compound	case	method	remark	wavenumber of the highest harmonic normal mode of the defect in a frozen host [1/cm]	Bader partial charge on that fluorine [e]
F on O's site in amorphous In-Ga-Zn oxide (In:Ga:Zn = 5:1:3)	charge -1, as a fluoride ion, with two electrons trapped near it, with F bonded to Zn at 2.20 Å, In at 2.21 Å, In at 2.51 Å	DFT-r2SCAN	a learned potential made the glass; in a larger cell the conduction band may take its electrons	304	-0.81